First-principles data

Compound	System	Functional	Remark	Energy required to fully detach neutral F without re-optimisation of any atomic positions [eV]
Si(111):Cl (1 Cl per top Si) after Cl → F exchange at 5.2 sites/nm²	recoil ejection of F from the surface, primary knock-on atom F, 0.45 Å deeper than the outermost atom, 1 F–Si bond to the slab, directed along the normal toward vacuum, 1.15 nm² cell, 0 K	RPBE on r²SCAN geometries	the same calculation in r2SCAN missed its lab check on differences between elements' cohesive energies	5.50